Computed values

We ran r²SCAN+rVV10 on a Mg$_{Zn}$ center in cubic Cu$_6$ZnO$_8$ [Fm$\bar{3}$m, #225] (1 in every 4 substituted) and found that its N(E) within ~0.4 eV of E$_F$ is 0.447 states/eV per atom.

We ran optB86b-vdW on a Ta$_{Sc}$ center in tetragonal ScHfIr$_2$ [P4/mmm, #123] (1 in every 8 substituted) (remark: doubtful) and found that its N(E) within ~0.4 eV of E$_F$ is 0.693 states/eV per atom.

When a B$_{C}$ center (site 3 of 4) in trigonal TaSi$_3$C$_4$ [P3m1, #156] (1 in every 16 substituted) is calculated with TPSS (remark: doubtful: the average over energy may be far from the value at the Fermi level itself, and can even change the other way), the N(E) within ~0.4 eV of E$_F$ is 0.223 states/eV per atom.

When a La$_{i}^{0}$ center in orthorhombic La$_4$Pt$_3$Au [Pmm2, #25] (supercell size: 32 atoms) is calculated with r2SCAN, the N(E) within ~0.4 eV of E$_F$ is 0.731 states/eV per atom.

When a C$_{Si}$ center in hexagonal Ti$_5$Si$_3$ (16.7% C doping) is calculated with LDA (VWN), the N(E) within ~0.4 eV of E$_F$ is 0.721 states/eV per atom.

When orthorhombic Cu$_2$GeTe$_3$ [Imm2, #44] is calculated with PBEsol+SOC, the N(E) within ~0.4 eV of E$_F$ is 0.229 states/eV per atom.

We ran LDA on rock-salt ScN [Fm-3m] and found that its N(E) within ~0.4 eV of E$_F$ is 0.044 states/eV per atom.

We ran r2SCAN on Ti substituting for Sc in ScHf4Zn5 [P4/mmm] (1 in 4) and found that its N(E) within ~0.4 eV of E$_F$ is 0.503 states/eV per atom, its spin polarization P close to the Fermi level is -1.25 %, its net spin magnetic moment per cell is 0.699 Bohr magnetons and its largest local magnetic moment (spin contribution) is 0.940 Bohr magnetons.

We ran LDA on orthorhombic Rh$_5$NiAl$_6$ [Immm, #71] (remark: doubtful: the average over energy may be far from the value at the Fermi level itself, and can even change the other way) and found that its N(E) within ~0.4 eV of E$_F$ is 0.405 states/eV per atom.

When CaLaAg4Si4 [P4/mmm] is calculated with HSE06, the N(E) within ~0.4 eV of E$_F$ is 0.225 states/eV per atom.

We ran r2SCAN on a neutral N interstitial in SrPtGa [P-6m2] (24-atom cell) and found that its N(E) within ~0.4 eV of E$_F$ is 0.481 states/eV per atom.

When a Ba$_{Sr}$ center in tetragonal SrCu$_4$Sn$_2$ [I4/mcm, #140] (1 in every 4 substituted) is calculated with PBEsol, the N(E) within ~0.4 eV of E$_F$ is 0.313 states/eV per atom.

We ran HSEsol on a La$_{Ba}$ center in rhombohedral BaSi$_2$ [R$\bar{3}$m, #166] (1 in every 8 substituted) (remark: doubtful) and found that its N(E) within ~0.4 eV of E$_F$ is 0.183 states/eV per atom.

When a Ba$_{La}^{0}$ center in trigonal BaLa$_2$Se$_3$ [P$\bar{3}$m1, #164] (supercell size: 24 atoms) is calculated with PBEsol, the N(E) within ~0.4 eV of E$_F$ is 0.415 states/eV per atom.

When rhombohedral TiNb$_2$Ru$_4$Al [R$\bar{3}$m, #166] is calculated with HISS, the N(E) within ~0.4 eV of E$_F$ is 0.227 states/eV per atom.

We ran r2SCAN on orthorhombic ordered Mg$_{0.75}$Zn$_{0.25}$Pt [Fmmm, #69] and found that its N(E) within ~0.4 eV of E$_F$ is 0.208 states/eV per atom.